Calculated properties

| crystal | system | method | remark | stable charge state q at E<sub>F</sub> = E<sub>V</sub> (amorphous In<sub>2</sub>O<sub>3</sub>) [e] | stable charge state with the Fermi level at the conduction band minimum of a-In<sub>2</sub>O<sub>3</sub> [e] |
|---|---|---|---|---|---|
| O_i near the a-HfO<sub>2</sub>/a-In<sub>2</sub>O<sub>3</sub> interface | d = 2.3 Å from interface 2 into a-In<sub>2</sub>O<sub>3</sub>, first shell: 1 In / 1 O (charge +2), 3 In (charge -2) | HSE06 | one site in one model; shallow levels aren't counted; the defect moves or rebonds away from this site; its depth differs with its charge | 2 | -2 |